When Y/AlN(10-10) (single adatom, bare surface) is calculated with transition-state theory on r²SCAN+rVV10 (remark: this method missed its lab check on barriers), the rate per path of hopping in the second easiest direction (25 °C) is 4.4e-33 s⁻¹, the rate per path of hopping in the second easiest direction (100 °C) is 5.9e-24 s⁻¹, the rate per path of hopping in the second easiest direction (250 °C) is 1.5e-13 s⁻¹ and the rate per path of hopping in the second easiest direction (400 °C) is 8.8e-08 s⁻¹.